First-principles data

compound, system, theory, remark, result
neutral complex [Fe(C3H2O4)(OH)(H2O)3] in water, "octahedral, sextet, ligand bound by 2 carboxyl O; ligand, in any protonation state: malonate", ωB97M-V/SMD//B3LYP-D4 with no outer waters, -, HOMO eigenvalue -10.003 eV; LUMO eigenvalue (state may have diffuse character) -0.880 eV; solvation free energy (continuum model) -278.6 kJ mol⁻¹; total dipole moment 23.26 D
post-reactive complex in the gas-phase reaction of IrF6 with HI to give IrF5I and HF, quartet, ωB97M-V//ωB97X-D3(BJ), not checked against measurements; strong spin-orbit coupling is left out, ΔH(298 K) relative to separated reactants -127.0 kJ mol⁻¹
van der Waals stack of two oppositely oriented SnSe2 monolayers in the AbC AcB arrangement, "under a vertical pressure of 2 GPa, sites lettered from the bottom, anions in capitals", rev-vdW-DF2, not checked against measurements, potential step (top vacuum minus bottom vacuum) 45.1 mV; interlayer shear phonon frequency with the layers treated as rigid 25.4 cm⁻¹; interlayer breathing mode of rigid layers 39.4 cm⁻¹; V_top − V_bottom (mean electrostatic potential at each layer's atoms) 51.3 mV
Ru(0001) with 1 ML of H in fcc sites, "surface Ru atom (bonded to 2 H and 9 Ru; level with the adsorbate-free surface's top heavy atom; one of 3 alike) beside reacted SiMe2(NMe2)2 (turned into C6H19N2Si (with H from the slab, with no bond to the surface)), coverage 0.99 per nm²", r2SCAN+rVV10, other products may be lower, length of the Ru–H bond 1.87 Å; d_min(Ru–Ru) 2.60 Å; d_max(Ru–Ru) 2.73 Å